[DFT-HSE06] N_O centre near the interface of Al2O3-capped Al0.25Ga0.75N(0001), interface 1, Al0.25Ga0.75N (0001) (Ga face)/amorphous Al2O3, d = 2.8 Å into the Al2O3, site bonded to 4 Al atoms (remark: one site in one model; a metastable level; this method missed its lab check): transition level above valence band of Al0.25Ga0.75N (0/-1) = 0.89 eV, transition level below conduction band of Al0.25Ga0.75N (0/-1) = 2.83 eV, transition level above valence band of amorphous Al2O3 (0/-1) = 1.33 eV, transition level below conduction band of amorphous Al2O3 (0/-1) = 4.11 eV